DFT results

| compound | case | functional | remark | result |
|---|---|---|---|---|
| adsorbate-free W(100) | one impact of a neutral 25 eV He atom, incident along the normal, on a line that passes 1.18 Å from W at the top and 1.37 Å from W 1.5 Å below the top, slab at 0 K | r2SCAN molecular dynamics | one trajectory, not a mean | kinetic energy of the atoms that stay (at the run's end, after 136 fs) 1.53 eV; gain in potential energy (at the run's end, after 136 fs) 2.18 eV; energy carried off by the damping that stands for the surrounding solid (at the run's end, after 136 fs) 0.36 eV |
| bare Pt(111) | one impact of a neutral 14.3 eV Xe atom, incident at 45° from the normal, on a line that passes 1.34 Å from Pt at the top and 1.03 Å from Pt at the top, slab at 0 K | r2SCAN molecular dynamics | one trajectory, not a mean | kinetic energy of the atoms that stay (at the run's end, after 320 fs) 2.39 eV; gain in potential energy (at the run's end, after 320 fs) 2.56 eV; energy carried off by the damping that stands for the surrounding solid (at the run's end, after 320 fs) 2.23 eV |